Computed values

## ZnSc2O4 [Fd-3m]
r²SCAN+D3(BJ) results
maximum zone-centre phonon frequency ω_max of the modelled cell: 640.0 cm^-1
polycrystalline Poisson's ratio ν (Hill average): 0.294
polycrystalline longitudinal sound velocity: 7.890 km s⁻¹
transverse elastic wave velocity in the polycrystal: 4.260 km s⁻¹
Θ_D (elastic): 622.6 K